Computed values

Q: What does r²SCAN give for Y3Pt9GaB2 [P-3m1]?
A: The highest nuclear quadrupole resonance frequency of boron is 0.104 MHz.

Q: What does r²SCAN give for Ti₄HgGaN₂ [No. 187]?
A: The highest nuclear quadrupole resonance frequency of nitrogen is 0.016 MHz.

Task: estimate the r²SCAN result for Ca3Pt6SiB2 [R-3m].
Answer: highest nuclear quadrupole resonance frequency of boron 0.032 MHz

Q: What does r²SCAN+rVV10 give for LiAuI₄ [No. 14]?
A: The highest nuclear quadrupole resonance frequency of lithium is 0.018 MHz, the V_zz(Au) is 4.73 ×10²¹ V/m² and the quadrupole asymmetry parameter for gold is 0.72.

Q: What does r²SCAN+rVV10 give for LiAgHgI₄ [No. 82]?
A: The highest nuclear quadrupole resonance frequency of mercury is 2.04 MHz.

Task: estimate the r²SCAN+rVV10 result for Y₆RuSb₂ [No. 189].
Answer: highest nuclear quadrupole resonance frequency of antimony 9.95 MHz

Task: estimate the r²SCAN result for La6PdZn [I4/mmm].
Answer: highest nuclear quadrupole resonance frequency of zinc 2.43 MHz

Task: estimate the r²SCAN result for La₅ZnGa₂ [No. 140].
Answer: highest nuclear quadrupole resonance frequency of gallium 2.55 MHz

Task: estimate the r²SCAN result for La₆AuZn [No. 139].
Answer: highest nuclear quadrupole resonance frequency of zinc 2.41 MHz